{"formula": "sulvanite Cu₃NbTe₄", "sg": "P4̄3m, #215", "xc": "DFT-HSE06", "calculated least direct gap [eV]": 2.04, "calculated band gap with spin-orbit coupling [eV]": 1.46}
{"formula": "Fe₇Ni", "sg": "Im3̄m, #229", "xc": "DFT-r2SCAN", "largest atomic moment [μB]": 2.88, "magnetisation [T]": 2.46, "size of the spin polarisation at Fermi level [%]": 15, "lead of parallel spins over the best other order [meV per magnetic atom]": 170}
{"formula": "CsCl-type LaIn", "sg": "Pm-3m", "case": "(211) surface", "xc": "DFT-r2SCAN", "surface energy [J/m²]": 0.9}
{"formula": "Ba₃AlO₅ (101)", "sg": "I4/mcm, #140", "xc": "the study of adsorption in HSE06+D4 (starting from r2SCAN's structures)", "adsorption energy of F by HSE06+D4 [eV]": -0.131}
{"formula": "TaNb₄B₆ (001)", "sg": "Amm2, #38", "xc": "the study of adsorption in HSE06+D4 (starting from r2SCAN's structures)", "remark": "on one of two sides that nearly tie", "adsorption energy of H by HSE06+D4 [eV]": -1.32}
{"formula": "Er₄PSe₃", "sg": "Cmmm, #65", "xc": "DFT-r2SCAN", "density [g/cm³]": 8.56, "energy above competing phases [meV/atom]": -1, "states at Fermi level [per eV per atom]": 0.35}
{"formula": "PdSe", "sg": "P42/m", "xc": "r2SCAN+rVV10", "formation energy [eV per atom]": -0.4}
{"formula": "La₁₆Pd₁₅AuSb₃₂", "sg": "I4̄2m, #121", "xc": "r2SCAN+rVV10", "shear modulus [GPa]": 30, "Young's modulus [GPa]": 79}
{"formula": "Ag₂HgGeO₄", "sg": "Fmm2, #42", "xc": "DFT-HSE06", "calculated band gap [eV]": 0.9}
{"formula": "Y₃MnCo₈", "sg": "R3m, #160", "xc": "DFT-r2SCAN", "largest atomic moment [μB]": 3.96, "magnetisation [T]": 0.94, "size of the spin polarisation at Fermi level [%]": 56, "lead of parallel spins over the best other order [meV per magnetic atom]": 20}
{"formula": "Nd8Cr7IrO24", "sg": "P-1", "case": "(02-3) surface", "xc": "r2SCAN+U", "surface energy [J/m²]": 1.6}
{"formula": "Cu₂In₂TeS₃", "sg": "C2, #5", "xc": "DFT-r2SCAN", "bulk modulus [GPa]": 66}